compound; space group; system; functional; remark; result
alpha-quartz SiO2; P3221, no. 154; oxygen-hydrogen pair (O_i–H_i), charge 0, spin 1/2, about C1 symmetry; PBEsol on HSE06 geometries; -; "net spin on all the H atoms 0.01 electrons; net spin on all the O atoms 0.99 electrons; net spin on all the Si atoms -0.01 electrons"
hafnon (HfSiO4); -; hydrogen-vacancy pair (H_i–Va_O), charge -2, spin 1/2, about C1 symmetry; r2SCAN on HSE06 geometries; -; "net spin on all the H atoms 0.12 electrons; net spin on all the Hf atoms 0.54 electrons; net spin on all the O atoms 0.23 electrons; net spin on all the Si atoms 0.10 electrons"
Si2N2O; Cmc21; P on Si's site next to interstitial H, charge -1, spin 1/2, about C1 symmetry; r2SCAN on HSE06 geometries; this charge is never the stable one; "net spin on all the H atoms 0.00 electrons; net spin on all the N atoms 0.21 electrons; net spin on all the O atoms 0.08 electrons; net spin on all the P atoms 0.67 electrons; net spin on all the Si atoms 0.04 electrons"